DFT results

Li6MgSn2 (space group Pnnm)
functional: r²SCAN, from the Fermi surface
average plasma frequency: 2.82 eV

Hf2GaSb3 (space group #115)
functional: r²SCAN, from the Fermi surface
average plasma frequency: 4.10 eV

Ni4Ga3Si (space group #146)
functional: r²SCAN, from the Fermi surface
average plasma frequency: 4.20 eV

C14 VBe2 (space group #194)
functional: r²SCAN, from the Fermi surface
average plasma frequency: 2.87 eV